DFT results

1. SrZnCdGeSi (C2): DFT (PBEsol) (remark: doubtful: the cell and its end members may not have kept one structure) energy of mixing from SrZn2GeSi and SrCd2GeSi in the I4mm structure 25.73 meV/atom